Calculated properties

Compound & Case & Functional & Remark & Result \\
\hline
gas-phase dissociation AlMe(NMe2) → AlMe + NMe2 & - & r2SCAN-D4//ωB97X-D3(BJ) & not checked against measurements & bond dissociation energy at 0 K 2.50 eV \\
tetragonal (P42/nmc) ZrO$_2$ co-doped with 3.12 at.% Zn and 3.12 at.% Mo (cation basis) & stress-free, one quasi-random Zr30ZnMoO64 cell & GGA-PBEsol & not checked against measurements & shortest pseudocubic lattice parameter 5.069 Å; intermediate pseudocubic lattice constant 5.070 Å; pseudocubic long-axis length 5.181 Å \\